Simulation summary

SOGGA11 predicts that a neutral Sr vacancy in BaSrSi in Pnma (24-atom cell) (remark: doubtful: the moment doesn't fit the electron count, so bands are partly filled on this k-mesh) has a cell spin magnetic moment of 1.32 μB and a maximum local spin moment of 0.095 μB. DFT-PBEsol gives HfMoN2 in P-6m2 a V/N of 10.7 Å3/atom. DFT-PBEsol predicts that BaB2GeO6 in R-3 has a formation energy of -2.44 eV atom⁻¹. N12 gives Cd replacing Ti in D019 Ti3In (1 in 18) a density of states N(E) averaged over approximately E_F ± 0.4 eV of 1.332 states/eV per atom. DFT (LDA) predicts that As replacing Sn in YZnSn in P63/mmc (1 in 12) has a density of states N(E) averaged over approximately E_F ± 0.4 eV of 0.250 states/eV per atom. DFT-r2SCAN predicts that N substituting for S in Pb2SnSTe2 in P-3m1 (1 in 4) has a substitutional energy of 3.43 eV. DFT (LDA) gives the (0001) surface of Mn3Ni in P63/mmc (7.8 Å film) a vacuum work function of 5.58 eV. DFT-PBEsol predicts that the (100) surface of CaMnRuSi2 in I-4m2 (4.0 Å film) has a density of states N(E) averaged over approximately E_F ± 0.2 eV of 0.584 states/eV per atom, a spin polarization P close to the Fermi level of 5.52 % and a maximum local spin moment of 3.411 μB. vdW-DF2 predicts that the (101) surface plane of BaCo2N2 in I4/mcm (10.0 Å film) has a vacuum work function of 3.67 eV. DFT-r2SCAN gives Mn replacing Al in gamma′-Ni3Al in Pm-3m (1 in 8) a substitutional energy of 1.06 eV. DFT-r2SCAN gives Zn replacing Fe (next to 2 Fe and 10 Mn) in Mn13Fe3 in Amm2 (1 in 6) a lattice parameter a of 7.781 Å, a unit-cell parameter b of 7.735 Å, a c lattice constant of 7.801 Å, an avg. dopant–NN distance (12 neighbors) of 2.757 Å and a relative change in volume per atom of 11.93 %. DFT (LDA) predicts that a slab model of the (001) surface of Pb2RuBiO6 (about 8 Å thick (on the ordered crystal's own axes), with Sr for the outermost Pb) has a net magnetization of 0.28 μ_B/atom. DFT-PBEsol gives Co2NiCu3 in P3m1 a lowest zone-center optical phonon frequency (negative if imaginary) of 62.77 cm^-1. DFT-PBEsol gives a neutral Zr-on-Y antisite defect (6-fold site) in Y3Zr2N4 in P-3m1 (36-atom cell) a density of states N(E) averaged over approximately E_F ± 0.4 eV of 0.387 states/eV per atom. r²SCAN+D3(BJ)-ATM predicts that the (100) surface plane of Ti2VGe2 in P4/mbm (9.8 Å film) has a net magnetization of 0.45 μ_B/atom. rVV10 predicts that TiCo2Se3 in P21/m has a formation energy of -0.52 eV atom⁻¹.